First-principles data

When Ag4Cu3F10 [I4/mmm] is calculated with r2SCAN meta-GGA, the distance between the nearest copper and fluorine atoms is 1.93 angstrom and the distance between the nearest silver and fluorine atoms is 2.27 angstrom. We ran r2SCAN meta-GGA on NdPtIn [P-62m] and found that its distance between the nearest platinum and indium atoms is 2.80 angstrom and its distance between the nearest neodymium and platinum atoms is 3.08 angstrom. We ran r2SCAN meta-GGA on NbFe2B4 [Immm] and found that its d_NN(B–B) is 1.78 angstrom, its distance between the nearest iron and boron atoms is 2.11 angstrom and its distance between the nearest niobium and boron atoms is 2.38 angstrom. When Sr2FeRh2 [C2/c] is calculated with r2SCAN meta-GGA, the distance between the nearest iron and rhodium atoms is 2.46 angstrom and the distance between the nearest strontium and rhodium atoms is 3.13 angstrom. We ran r2SCAN meta-GGA on K3CmV2O8 [P21/m] and found that its distance between the nearest vanadium and oxygen atoms is 1.67 angstrom, its closest curium–oxygen separation is 2.32 angstrom and its distance between the nearest potassium and oxygen atoms is 2.56 angstrom. When Ba2HTeF [I-4m2] is calculated with r²SCAN+rVV10, the distance between the nearest barium and fluorine atoms is 2.64 angstrom, the distance between the nearest barium and hydrogen atoms is 2.64 angstrom and the distance between the nearest barium and tellurium atoms is 3.66 angstrom. We ran r²SCAN+U on Ba2FeWO6 [R-3m] and found that its distance between the nearest tungsten and oxygen atoms is 1.92 angstrom, its distance between the nearest iron and oxygen atoms is 2.05 angstrom and its distance between the nearest barium and oxygen atoms is 2.82 angstrom. We ran r²SCAN+rVV10 on Rb2Ta3Cl9 [C2/m] and found that its distance between the nearest tantalum and chlorine atoms is 2.46 angstrom and its distance between the nearest rubidium and chlorine atoms is 3.13 angstrom. We ran r2SCAN meta-GGA on dipotassium hexafluorotitanate [P63mc] and found that its distance between the nearest titanium and fluorine atoms is 1.87 angstrom and its distance between the nearest potassium and fluorine atoms is 2.77 angstrom. When CsNa4Hg3F12 [Im-3] is calculated with r2SCAN meta-GGA, the distance between the nearest mercury and fluorine atoms is 2.16 angstrom, the distance between the nearest sodium and fluorine atoms is 2.26 angstrom and the distance between the nearest cesium and fluorine atoms is 3.12 angstrom. When Rh2Ta9S6 [P-62m] is calculated with r2SCAN meta-GGA, the distance between the nearest tantalum and sulfur atoms is 2.37 angstrom and the distance between the nearest rhodium and tantalum atoms is 2.57 angstrom. We ran r2SCAN meta-GGA on Ag4Au2Ga [Cmmm] and found that its distance between the nearest gold and gallium atoms is 2.62 angstrom, its distance between the nearest silver and gallium atoms is 2.80 angstrom and its distance between the nearest silver and gold atoms is 2.83 angstrom. We ran r2SCAN meta-GGA on Sc2FeGe2 [C2/m] and found that its distance between the nearest iron and germanium atoms is 2.34 angstrom and its distance between the nearest scandium and germanium atoms is 2.77 angstrom. When CeRhIrGe2 [P4/nmm] is calculated with r2SCAN meta-GGA, the distance between the nearest iridium and germanium atoms is 2.44 angstrom, the distance between the nearest rhodium and germanium atoms is 2.49 angstrom and the distance between the nearest cerium and iridium atoms is 3.23 angstrom. When Ca3Cd3PdO8 [R-3m] is calculated with r2SCAN meta-GGA, the distance between the nearest palladium and oxygen atoms is 2.04 angstrom, the distance between the nearest calcium and oxygen atoms is 2.33 angstrom and the distance between the nearest cadmium and oxygen atoms is 2.35 angstrom. We ran r2SCAN meta-GGA on elpasolite Rb2NaGdF6 and found that its distance between the nearest gadolinium and fluorine atoms is 2.20 angstrom, its distance between the nearest sodium and fluorine atoms is 2.25 angstrom and its distance between the nearest rubidium and fluorine atoms is 3.15 angstrom. When LaPdGe2 [Immm] is calculated with r2SCAN meta-GGA, the d_NN(Ge–Ge) is 2.47 angstrom, the distance between the nearest palladium and germanium atoms is 2.52 angstrom and the distance between the nearest lanthanum and germanium atoms is 3.11 angstrom. We ran r2SCAN meta-GGA on Pa2O5 [C2/c] and found that its distance between the nearest protactinium and oxygen atoms is 2.01 angstrom. We ran r2SCAN meta-GGA on La2CoAgN [P4/mmm] and found that its distance between the nearest cobalt and nitrogen atoms is 1.84 angstrom, its distance between the nearest lanthanum and nitrogen atoms is 2.65 angstrom and its distance between the nearest lanthanum and silver atoms is 3.23 angstrom. When AuInTe2 [P-1] is calculated with r²SCAN+rVV10, the distance between the nearest gold and tellurium atoms is 2.63 angstrom and the distance between the nearest indium and tellurium atoms is 2.80 angstrom. We ran r2SCAN meta-GGA on Ca3RhAg [Fmmm] and found that its d_NN(Ag–Ag) is 2.66 angstrom and its distance between the nearest calcium and rhodium atoms is 2.86 angstrom. When La2FeC2 [C2/m] is calculated with r2SCAN meta-GGA, the distance between the nearest iron and carbon atoms is 1.87 angstrom and the distance between the nearest lanthanum and carbon atoms is 2.51 angstrom. When Ni4PdPt [F-43m] is calculated with r2SCAN meta-GGA, the d_NN(Ni–Ni) is 2.34 angstrom, the distance between the nearest nickel and palladium atoms is 2.74 angstrom and the distance between the nearest nickel and platinum atoms is 2.74 angstrom. When Ba2LaBiO6 [P21/c] is calculated with r2SCAN meta-GGA, the distance between the nearest bismuth and oxygen atoms is 2.11 angstrom, the distance between the nearest lanthanum and oxygen atoms is 2.36 angstrom and the distance between the nearest barium and oxygen atoms is 2.72 angstrom. We ran r²SCAN+U+rVV10 on KCaCu2Cl6 [P-1] and found that its distance between the nearest copper and chlorine atoms is 2.19 angstrom, its distance between the nearest calcium and chlorine atoms is 2.71 angstrom and its distance between the nearest potassium and chlorine atoms is 3.04 angstrom. We ran r²SCAN+rVV10 on CaAu2GeSe4 [I222] and found that its distance between the nearest germanium and selenium atoms is 2.39 angstrom, its distance between the nearest gold and selenium atoms is 2.44 angstrom and its distance between the nearest calcium and selenium atoms is 2.92 angstrom. When SrMgPd2Ga [I-4m2] is calculated with r2SCAN meta-GGA, the distance between the nearest magnesium and palladium atoms is 2.61 angstrom, the distance between the nearest palladium and gallium atoms is 2.61 angstrom and the distance between the nearest strontium and palladium atoms is 3.32 angstrom. We ran r2SCAN meta-GGA on NaAlSn2F8 [P-1] and found that its distance between the nearest aluminum and fluorine atoms is 1.78 angstrom, its distance between the nearest tin and fluorine atoms is 2.07 angstrom and its distance between the nearest sodium and fluorine atoms is 2.18 angstrom. When Cm4NiRh3 [Pmm2] is calculated with r2SCAN meta-GGA, the distance between the nearest nickel and rhodium atoms is 2.62 angstrom, the d_NN(Rh–Rh) is 2.84 angstrom and the closest curium–rhodium separation is 2.87 angstrom. When NaI·H2O [Pmma] is calculated with r²SCAN+rVV10, the distance between the nearest oxygen and hydrogen atoms is 0.98 angstrom, the distance between the nearest sodium and oxygen atoms is 2.35 angstrom and the distance between the nearest hydrogen and iodine atoms is 2.61 angstrom. We ran r2SCAN meta-GGA on Sr7Al13 [P-3m1] and found that its d_NN(Al–Al) is 2.70 angstrom and its distance between the nearest strontium and aluminum atoms is 3.32 angstrom. When SrCuCrSe3 [P21/m] is calculated with r2SCAN meta-GGA, the distance between the nearest copper and selenium atoms is 2.44 angstrom, the distance between the nearest chromium and selenium atoms is 2.54 angstrom and the distance between the nearest strontium and selenium atoms is 3.13 angstrom.